DFT results

Calculations on As1 Nb2 P7 Ta2 (P1, No. 1) with PET-OMat-S (machine-learned potential) yield an energy of formation of -0.6 eV/atom. With HSE, we obtain for SrPdAl3 (I4mm) an energy of formation of -0.6 eV/atom. With r²SCAN, we obtain for Cu2 Ge1 Sc2 Se8 Si1 (C2, No. 5) an energy of formation of -0.8 eV/atom. Calculations on Ge4 S1 Se1 Te2 (Cmmm, No. 65) with GGA-PBEsol yield an energy of formation of -0.1 eV/atom. Calculations on Ga5 Ir1 Zr1 (P4/mmm, No. 123) with PET-OMat-S (machine-learned potential) yield an energy of formation of -0.5 eV/atom. Experimentally, Ag0.5Au0.5 (alloy, Fm-3m) has a formation enthalpy of -0.95 kcal/mol (solid solution). Calculations on Ag1 Au1 (Pm-3m, No. 221) with RPA@r2SCAN (remark: doubtful: it includes the strain energy of another functional's geometry) yield an energy of formation of 0.0 eV/atom. With WC, we obtain for Cl6 Cu1 Ni1 Rb2 (P-3m1, No. 164) (remark: doubtful: it includes the strain energy of another functional's geometry) an energy of formation of -1.2 eV/atom. Calculations on Al2 Ir3 Ta1 (P4/mmm, No. 123) with GGA-PBEsol yield an energy of formation of -0.9 eV/atom. With HSE, we obtain for Hg2 Mg3 S4 Se1 (I-4m2, No. 119) an energy of formation of -1.0 eV/atom. Calculations on SrCuSF (P4/nmm) with WC (remark: doubtful: it includes the strain energy of another functional's geometry) yield an energy of formation of -2.1 eV/atom. With r²SCAN, we obtain for Fe5Mn3 (I4/mmm) an energy of formation of 0.2 eV/atom. Calculations on Al1 As2 In6 Sb5 (Cm, No. 8) with GGA-PBEsol yield an energy of formation of -0.1 eV/atom. With r²SCAN, we obtain for O6 Sr1 Te1 W1 (P3, No. 143) an energy of formation of -2.2 eV/atom. Calculations on B2 F2 O3 Pb1 (P31m, No. 157) with r2SCAN+rVV10 yield an energy of formation of -2.7 eV/atom. Calculations on PtVGeSi (P4mm) with GGA-PBEsol yield an energy of formation of -0.4 eV/atom. With r²SCAN, we obtain for Al1 Au2 Pd3 (Cmmm, No. 65) an energy of formation of -0.5 eV/atom. Calculations on Cs3 Na3 P2 (P3m1, No. 156) with HSE yield an energy of formation of -0.2 eV/atom. With GGA-PBEsol, we obtain for O1 Si1 Zn3 (Imma, No. 74) an energy of formation of -0.2 eV/atom. With GGA-PBEsol, we obtain for Cu2ZnGeS4 (Ama2) an energy of formation of -0.4 eV/atom. With r²SCAN, we obtain for Cs2 Lu1 Sc1 Se4 (R-3m, No. 166) an energy of formation of -1.9 eV/atom. With r²SCAN, we obtain for Al1 B2 In1 Sb4 (I-42m, No. 121) an energy of formation of 0.3 eV/atom. Calculations on Ge2 Ir3 Si1 V3 (P-62m, No. 189) with GGA-PBEsol yield an energy of formation of -0.4 eV/atom. With SevenNet-l3i5 (machine-learned potential), we obtain for Mg1 O8 Zn7 (Cm, No. 8) an energy of formation of -1.6 eV/atom. With HSE, we obtain for Pb2ZnSSe2 (I4mm) (remark: doubtful: it includes the strain energy of another functional's geometry) an energy of formation of -0.5 eV/atom. Calculations on As1 In3 Sb2 (P-3m1, No. 164) (P3m1 configuration, 17% heteroatomic pairs) with r²SCAN (remark: doubtful: a label or description may not fit the structure that was computed) yield an energy of formation of -0.1 eV/atom. With HSE, we obtain for MgCdZn4O6 (P3) (remark: doubtful: it includes the strain energy of another functional's geometry) an energy of formation of -1.7 eV/atom. With vdW-DF-cx, we obtain for Ag3 H2 S1 (Immm, No. 71) (remark: doubtful: it relaxed to a cell whose proportions differ from the given one's by over 8%) an energy of formation of 0.2 eV/atom. Calculations on Lu1 Mg2 O6 Sb1 (C2/m, No. 12) with GGA-PBEsol yield an energy of formation of -2.5 eV/atom. Calculations on HfSnPt2S8 (P2/m) with DFT-LDA (remark: doubtful: it relaxed to a cell whose proportions differ from the given one's by over 8%) yield an energy of formation of -0.9 eV/atom. With r²SCAN, we obtain for Ag2 Au6 Ge1 Sb1 (C2, No. 5) an energy of formation of 0.1 eV/atom. Calculations on Sb2Ga2S5Se (C2) with GGA-PBEsol yield an energy of formation of -0.4 eV/atom. With GGA-PBEsol, we obtain for S1 Sc6 Se1 Te1 (Cm, No. 8) an energy of formation of -1.1 eV/atom.